crystal; space group; case; method; remark; result
baddeleyite (zirconium dioxide); -; La_Zr–N_O complex, most stable geometry for each charge state; HSE06; "its two charges lie on unlike sites or axes; not checked against measurements"; "charge-state transition level (+1/0) referenced to the VBM 2.09 eV; ∂(ε(+1/0) − E_VBM)/∂P -8 meV/GPa; pressure coefficient of the (+1/0) transition level relative to the conduction band, as depth below the CBM 4 meV/GPa"
cyclo[C(CH₃)CCCHCH(O)]* → cyclo[C(CH₂)CCCHCH(O)]* + H* on Ir(100); -; -; rev-vdW-DF2; -; "TS C···H distance (bond cleavage) 1.53 Å; transition-state imaginary-mode wavenumber with immobile slab atoms, sign dropped 943 cm⁻¹; net adsorbate charge at the transition state from Bader analysis -0.91 e; change in forward activation energy on including zero-point energy -0.16 eV"
a single Ge adatom on Si(100)-(2×1), with one H on each dimer atom; -; -; HSE06+D3(BJ)//r2SCAN+rVV10; not checked against measurements; adsorption energy relative to the free atom (negative = bound) -2.631 eV
alpha-quartz silicon dioxide; -; Al_Si–V_O complex, total magnetic moment 0 μB for q = +1 and 1 μB for q = 0, metastable configuration at q = 0; r2SCAN; one charge is never the lowest (negative U); "configuration coordinate displacement ΔQ for the +1/0 transition 4.03 amu^½ Å; maximum atomic displacement between charge states +1 and 0 0.66 Å"
H-covered GaP(001)-2×2; -; "reaction Ga(C2H5)3(g) + H* → Ga(C2H5)2* + C2H6(g) (exchange with a surface group; the molecule's C atom bonds to the surface group's H atom, and the rest of the molecule stays on the surface) at a surface P atom, one H on each dimer, 1.18 nm² cell"; r2SCAN+rVV10; "not checked against measurements; includes a rearrangement after desorption"; overall activation energy, largest rise from any state to a later one, with desorption included 0.84 eV
NH₃-promoted aqueous hydrolysis of the Si-Si bond of SiH₂F-SiH₃ (Si cluster model); -; plus 3 explicit H2O, etchant conc. 1 M, proceeding associatively on a path other than the lowest found; ωB97M-V/C-PCM//B3LYP-D4; this method missed its lab check; effective activation Gibbs energy at 25 °C (maximum rise above the lowest preceding minimum, reactants included) 47.3 kJ/mol
amorphous HfO2 on monolayer MoS2; -; "S atom (bonded to 3 Hf at 2.48 to 3.02 Å; 0.6 Å from the defect's centre; 0.5 Å into the amorphous HfO2 from the interface) at an O vacancy (charge 0; 1.1 Å into the amorphous HfO2 from the interface) in a stack"; r2SCAN ΔSCF on HSE06+D3(BJ) geometries; "atoms' shifts narrowly missed their lab check; one small model of the interface; includes a wider rearrangement of the stack; atoms move off their sites"; S 2p binding energy shift with respect to the same atom without the defect -2.10 eV
rearranged form of bare β-Si3N4(0001); -; one impact of a neutral 35 eV Ar atom, incident along the normal, aimed at a point 0.1 Å from the highest atom, which is N, on a line that passes 0.10 Å from N at the top and 1.47 Å from Si 0.6 Å below the top, slab at 0 K; r2SCAN molecular dynamics; "the slab is thin for this impact; one trajectory, not a mean"; "kinetic energy of the remaining atoms at the end of the simulation (313 fs) 3.66 eV; increase in potential energy at the end of the 313 fs run 9.66 eV; cumulative energy removed by heat-bath damping at the end of the run (t = 313 fs) 19.60 eV"
WH₂(CH₃)₄ + SiH₄ → WH₃(CH₃)₃ + SiH₃CH₃ (gas-phase ligand exchange); -; -; ωB97X-D3(BJ); -; "length of the reacting W–C bond in the first reactant 2.10 Å; Mayer bond index for the W-C bond that reacts in the first reactant 1.10; q(W) (Hirshfeld, reactant 1) 0.54 e; length of the silicon–hydrogen bond that reacts in the second reactant 1.48 Å; Mayer's bond order for the reacting silicon-hydrogen bond in the second-listed reactant 0.96; silicon partial charge in reactant 2 (Hirshfeld scheme) 0.29 e"
clean wz-ZnO(101̄0) surface; -; ordered monolayer of the amine C4H11N (R-NH2 → RNH2*, R = butyl), surface density 2.98 molecules per nm², 1 in each cell; rev-vdW-DF2; -; "number of gauche torsions along the tails, N_g 0 per cell; mean number of adsorbate–substrate bonds 1 per molecule; molecule–substrate bond length d(N–Zn) 2.07 Å"
the reaction Ru(cod)(CO)3* → Ru(cod)(CO)2* + CO* on Ru(0001) precovered with 7.5 CO per nm²; -; 1.59 nm² cell, cod: 1,5-cyclooctadiene; optB88-vdW//rev-vdW-DF2; "the same calculation in rev-vdW-DF2 missed its lab check on clean surfaces' barriers; the clean surface's value is doubtful; the top lies below the separated reactants or products"; difference in gas-referenced transition-state energy between the covered and clean surfaces (covered − clean) 0.67 eV
wurtzite aluminum nitride; -; Zn_Al–V_N complex, charge +1, spin 1/2, about Cs symmetry, nucleus: Al with 4 N at 1.87 to 1.92 Å, 2.99 Å from the atom with the most spin, mean of 2 alike; HSE06; "rough, as it's sensitive to the k-mesh; the isotropic part lacks core polarization"; "²⁷Al principal hyperfine constant A_ii (smallest in magnitude) 9.72 MHz; intermediate-magnitude principal value of the ²⁷Al hyperfine tensor 9.84 MHz; principal ²⁷Al hyperfine coupling of largest magnitude 11.8 MHz"
amorphous In-Ga-Zn oxide (In:Ga:Zn = 4:1:1); -; "O atom (bonded to 1 In, 1 Ga and 1 Zn; 3.55 Å from the defect) at interstitial H (charge -1; as a hydroxyl; nearest metals In at 2.6 Å, In at 2.7 Å, In at 2.7 Å, In at 2.7 Å and In at 2.7 Å)"; HSE06 on r2SCAN geometries; "such values missed their lab check; a learned potential made the glass; the structure isn't a minimum in HSE06; it may ionize in a larger cell; metals trap two of the electrons, and in HSE06 such forms are almost never as stable as charge +1"; nuclear quadrupole coupling constant C_Q of ¹⁷O 4.31 MHz
tetragonal STO; -; Al_Ti–V_O complex, charge +1, on the O site with 2 Ti at 1.96 Å and 4 Sr at 2.76 Å, atom: Al with 5 O at 1.78 to 1.90 Å, part of the defect; HSE06 ΔSCF on r2SCAN geometries; such values missed their lab check, which had only other elements; Al 2p binding energy minus that of aluminum substituting for titanium in charge state -1 0.02 eV
the reaction CH3OH* → CH3* + OH* on Mo(321) precovered with 6.3 Br per nm²; -; 1.11 nm² cell; harmonic transition-state theory on rev-vdW-DF2; "this method missed its lab check on clean surfaces' barriers; a structure isn't fully relaxed; the layer rearranges into a higher form than its reference, and a lower one may exist; a lower path, on which other bonds change too, may exist; any barrier to entering the layer is left out"; decadic logarithm of the reactive sticking coefficient at 300 °C in the absence of blocking by the layer -3.8
indium zinc oxide (amorphous, 2 In per 1 Zn); -; "In atom (bonded to 6 O; 2.61 Å from the defect) at interstitial H (charge +1; as a hydroxyl; nearest metals Zn at 2.4 Å, Zn at 2.5 Å, In at 2.6 Å, Zn at 2.6 Å and Zn at 3.0 Å)"; r2SCAN; "such values missed their lab check, which had only other elements; a learned potential made the glass; the sign means little, as η is near 1"; "¹¹⁵In quadrupolar coupling constant C_Q 123 MHz; η_Q 0.91"
one Sc atom on free-standing graphene with a divacancy whose 4 rim atoms are replaced by N and O in turn; -; where it lands; r2SCAN+rVV10; this method missed its lab check; out-of-plane distance from the center plane of the sheet 0.92 Å
reaction cyclo[CCCHCHCH]* → CHCHCHCC* on Al/Cu-terminated η2-CuAl(001) (axes b < c < a); -; -; r2SCAN+rVV10//rev-vdW-DF2; "not checked against measurements; the surface itself rearranges"; ΔE_rxn (species adsorbed separately) 1.42 eV
originally adsorbate-free NiSi(010) (space group setting Pnma, shortest cell edge b) after an uptake of 28.3 F atoms/nm²; -; 1.13 nm² slab cell; r2SCAN+rVV10; "a rebuilt layer, which a real surface needn't reach; from a provisional projection; the starting surface has a lower form"; "initial-state average ICOHP of the back bonds to Ni left unbroken, for surface Si that gains 3 added F neighbors -1.87 eV; ⟨ICOHP⟩ of intact Si–Ni backbonds, after modification, surface Si with 3 added F -1.87 eV"
anatase titania; No. 141; Al_Ti–Y_Ti complex, charge -1, spin 1/2, about Cs symmetry, nucleus: Y with 6 O at 2.12 to 2.34 Å, part of the defect, 2.34 Å from the atom with the most spin; HSE06; this charge is never the stable one; "integrated spin magnetization in the atom's Voronoi volume -0.001 electrons; spin-up minus spin-down s occupation in the atom's PAW sphere -0.001 electrons; p contribution to the site's PAW-sphere spin magnetisation -0.002 electrons; atomic d spin population ρ_d (PAW sphere) -0.003 electrons"
α-germanium; -; Ga_Ge–S_Ge complex, total magnetization (μB): 1 for q = 0, 0 for q = -1; HSE06; "it has rearranged away from the named sites; such energies were too low in their lab check"; E_opt (vertical), electron photoionization to the conduction band from charge -1 0.76 eV
amorphous form of In₂O₃; -; "O atom (bonded to 4 In; 3.08 Å from the defect) at an O vacancy (charge 0; the missing O was bonded to 4 In; nearest metals In at 2.0 Å, In at 2.1 Å, In at 2.3 Å, In at 2.8 Å and In at 3.4 Å)"; HSE06 on r2SCAN geometries; "such values missed their lab check; a learned potential made the glass; the structure isn't a minimum in HSE06; it may ionize in a larger cell"; nuclear quadrupole coupling constant C_Q of ¹⁷O -1.55 MHz
bare GaAs(110); -; "etch step *GaF2 + HF(g) → *GaF2-F + H (on 1 As), where F is shared with Ga (HF splitting its H-F bond; once the site has reacted with 2 HF), 1.35 nm² cell"; HSE06-D3(BJ)//r2SCAN+rVV10; "not checked against measurements; a barrierless path may exist; the molecule first splits at other atoms"; "E_a from an intermediate 0.55 eV; ΔE‡ measured from the separated reactants -0.31 eV; energy barrier for the reverse reaction, starting from an intermediate 0.61 eV"
gaseous Pt(CO)3(CNMe)⁻; -; doublet, in loosely held pieces, anion of: tricarbonyl(methyl isocyanide)platinum; ωB97X-D3(BJ); -; "Hirshfeld charge on Pt -0.02 e; Hirshfeld spin population ρ_spin(Pt) 0.17"
gaseous Mn(CF3)(CO)5; -; name: pentacarbonyl(trifluoromethyl)manganese; ωB97M-V//ωB97X-D3(BJ); "not checked against measurements; far from the other functionals"; anion vertical detachment energy (anion consists of loosely bound fragments) 2.76 eV
amorphous Nb2O5; -; one triplet O2 molecule, at one cell's bottleneck, in a ring of 7 Nb and 7 O atoms, centred 2.05 Å from the nearest atom of the undisturbed glass, closest contact O to O 2.31 Å, at the transition state; r2SCAN+rVV10; "a learned potential made the glass; bonds of the glass change; the search can miss sites where the gas takes an electron or reacts"; "highest harmonic frequency of the guest (host atoms fixed) 1620 cm⁻¹; 2nd largest harmonic wavenumber of the guest species with the host immobilized 330 cm⁻¹; harmonic wavenumber ν̃ of the 3rd highest guest mode in a rigid glass matrix 300 cm⁻¹; 4th highest harmonic eigenfrequency of the guest with the glass immobilised 240 cm⁻¹; 5th highest harmonic eigenfrequency of the guest with the glass immobilised 200 cm⁻¹"
gaseous Ta(OEt)2; -; name: diethoxotantalum; CCSD(T)//ωB97X-D3(BJ); "not checked against measurements; a ground state's spin is unsure"; "vertical ionization energy 6.72 eV; adiabatic IP 6.55 eV; vertical electron affinity 0.25 eV; adiabatic electron affinity (AEA) 0.37 eV; first VDE of the corresponding monoanion 0.48 eV"
gaseous ScPhCl2; -; name: dichloro(phenyl)scandium; G0W0@ωB97X-D3(BJ)//ωB97X-D3(BJ); not checked against measurements; "ionization energy of occupied level 19, counted from the highest, degenerate levels grouped 26.8 eV; ionization energy of occupied level 20, counted from the highest, degenerate levels grouped 39.5 eV"
amorphous multicomponent oxide with In, Ga and Zn cations in a mole ratio of 5:1:6; -; "In atom (with a share of the trapped electrons; neighbours O at 2.11, 2.14, 2.20 and 2.38 Å; nearest metal Ga at 2.75 Å; 5.27 Å from the defect) at interstitial H (charge -1; as a hydroxyl; nearest metals Zn at 2.4 Å, Zn at 2.4 Å, Zn at 2.4 Å, Ga at 2.6 Å and In at 2.7 Å)"; r2SCAN; "such values missed their lab check, which had only other elements; a learned potential made the glass; it may ionize in a larger cell; metals trap two of the electrons, and in HSE06 such forms are almost never as stable as charge +1; includes a lasting rearrangement of the glass"; "¹¹⁵In quadrupolar coupling constant C_Q 73 MHz; η_Q 0.74"
zirconium mononitride (ZrN); No. 225; under [110] uniaxial compressive stress; r2SCAN; past the first instability in r2SCAN; "E_strain at 22% compressive strain 973.0 meV atom⁻¹; E_strain at 24% compressive strain 1193.0 meV atom⁻¹; E_strain at 26% compressive strain 1437.8 meV atom⁻¹; E_strain at 28% compressive strain 1703.5 meV atom⁻¹; E_strain at 28.5% compressive strain 1771.6 meV atom⁻¹; E_strain at 29% compressive strain 1840.3 meV atom⁻¹"
hafnium disilicide (HfSi₂); No. 63; free-standing (010) slab, 1.7 nm thick,, 11 atomic planes, both surfaces ending in Si 2.10 Å above the adjacent Hf plane as cut, current in the [001] direction at 300 K, from atomic-sphere projections; r2SCAN; -; "relative contribution of atomic layer 1 from the top (silicon) to the ballistic conductance 17.1 %; relative contribution of atomic layer 2 from the top (hafnium) to the ballistic conductance 16.3 %; relative contribution of atomic layer 3 from the top (silicon) to the ballistic conductance 2.8 %; relative contribution of atomic layer 4 from the top (silicon) to the ballistic conductance 2.3 %; relative contribution of atomic layer 5 from the top (hafnium) to the ballistic conductance 9.7 %; relative contribution of atomic layer 6 from the top (silicon) to the ballistic conductance 3.6 %"
4H-SiC; P63mc; Ir on Si's site, 4H polytype, charge -1, spin 1, on the hexagonal site of Si, about Cs symmetry, nucleus: Si with 4 C at 1.85 to 1.90 Å, 3.11 Å from the atom with the most spin, mean of 2 alike; PBEsol on HSE06 geometries; the ground state is unsure; integrated spin magnetization in the atom's Voronoi volume 0.044 electrons